{"formula": "Pd8NiPt3", "sg": "P1", "xc": "EAM (force field)", "remark": "doubtful: the cell and its end members may not have kept one structure", "mixing energy relative to Pd2Ni and Pd2Pt in the C2/m structure [meV per atom]": -6.772}